Computed values

interfacial diffusion of Sc at the Ru(0001)/TiN(111) coincidence interface with Ti-terminated TiN, matched at 16:13 surface cells, rotated by 13.9°, TiN strained by 0.3% and 0.3% by DFT-PBEsol (remark: the same calculation in r2SCAN missed its lab check; an idealized interface) → migration barrier of the Sc_Ru–V_Ru complex in the [2-1-10] direction 2.72 eV, migration barrier of the Sc_Ru–V_Ru complex in the [01-10] direction 2.72 eV